First-principles data

SrCa2F6 in I4/mmm was studied in r2SCAN, where its mean atomic volume equals 14.3 A^3/atom.
A substitutional scandium impurity at the zirconium site (Sc_Zr) in monoclinic zirconium(IV) oxide was studied in r2SCAN, against HSE06's band edges, where its defect donor level below the conduction band edge equals 4.33 eV, its min(E_T − E_V, E_C − E_T) for the deepest defect level equals 0.88 eV and its acceptor ionization energy ΔE_A from the valence band edge equals 0.88 eV.
Within RPBE, the (131) facet of orthorhombic FeMnB3 in Cmcm (remark: on (131), next to B and Mn) is found to have a RPBE energy of N2 fragments coadsorbed on neighboring sites of -0.24 eV.
cubic calcium zirconium trioxide (no spin) was studied in r2SCAN, where its density equals 4.28 g/cm^3 and its cohesive energy (E_coh) equals 6.66 eV per atom. In the lab, CaZrO3 (perovskite type, Pnma) shows a density of 4.621 g/cm³ (X-ray cell volume).